We ran r²SCAN+rVV10 on Ag2TeSe2S (Cc) and found that its occupation n_4d per Ag atom is 9.8, its occupied Ag 4d band center relative to the valence band maximum is -3.64 eV, its occupation n_5s per Te atom is 1.9, its occupied Te 5s band center relative to the valence band maximum is -12.34 eV, its occupation n_5p per Te atom is 3.3 and its occupation n_4p per Se atom is 4.6.
When orthorhombic Zr3Fe2Si3 (Cmcm) is calculated with DFT (r2SCAN), the electric field gradient (EFG) V_zz at iron nuclei is 1.23 ×10²¹ V/m² and the EFG asymmetry parameter η at the Fe site is 0.52.
When La3FeSiS7 (P63) is calculated with r²SCAN shifted to the HSE06 gap, the refractive index in the long-wavelength limit is 2.67, the ε_inf is 7.11, the RI at 589 nm is 2.97, the birefringence Δn at long wavelengths is 0.018, the birefringence value (Δn) at λ = 589 nm is 0.076 and the optical absorption edge at 1 μm⁻¹ (direct transitions only) is 1.60 eV.
We ran r²SCAN shifted to the HSE06 gap on tetragonal B2SeS2 (I4_1md) and found that its n(E ⊥ c) at 589 nm is 2.61 and its index of refraction for c-polarized light (589 nm) is 2.54.